Simulation summary

TiTeSe4 (space group P2/m); r2SCAN+rVV10; ⟨q_Bader⟩(Ti): 1.73 e; ⟨q_Bader⟩(Te): 0.93 e; ⟨q_Bader⟩(Se): -0.67 e